First-principles data

Compound  Symmetry  Method  Magnetization M [μB/atom]
FeCoNi₂  I4/mmm  WC  1.42
MnAl₂  P4/mmm  SCAN  0.61